First-principles data

According to PBEsol, the (110) face of WPt5Cu4 (P4/mmm) (3.9 Å thick layer) has a density of states within about 0.2 eV of the Fermi level of 1.023 states/eV per atom. According to r2SCAN, BaMgCuAs2 (I-4m2) has a density of states within about 0.2 eV of the Fermi level of 0.488 states/eV per atom. According to r2SCAN+rVV10, the (100) surface of AuCu2Zn (I-4m2) (5.6 Å film) has a density of states within about 0.2 eV of the Fermi level of 0.306 states/eV per atom. At the PBEsol level, Co3PdNi2 (P4/mmm) shows a density of states within about 0.2 eV of the Fermi level of 1.226 states/eV per atom, a spin polarisation near the Fermi level of -75.10 %, a shear modulus (Hill average) of 109.7 GPa, a Young's modulus (Hill average) of 283.5 GPa, an elastic constant C11 of 417.9 GPa and an elastic constant C12 of 99.59 GPa.